Zn2ScAl3O8 (space group Cm) by r²SCAN => density 4.453 g/cm³, average nearest-neighbor distance 1.896 angstrom, unit-cell parameter a 16.91 angstrom, b lattice parameter 3.135 angstrom, cell length c 5.447 angstrom, β angle of the conventional unit cell 96.39 deg
ordered Hf0.5Zr0.5TiAs (space group Cmmm) by HSE06 (remark: doubtful: it includes the strain energy of another functional's geometry) => energy relative to the I4mm ordering 0.086 meV/atom
Cr3Fe5 (space group Cmmm), biaxial ε_∥ = +2%, (001) plane by MEAM (force field) => cell volume per atom 12 Å3/atom
CdSiN2 (space group I-42d), biaxial ε_∥ = +2.4%, (001) plane by HSE06 => unit-cell parameter a 4.910 angstrom, cell length c 7.905 angstrom, density 5.873 g/cm³, average nearest-neighbor distance 1.891 angstrom, minimum distance from Cd to its nearest neighbors 2.311 angstrom, largest Cd–ligand distance in the first coordination shell 2.311 angstrom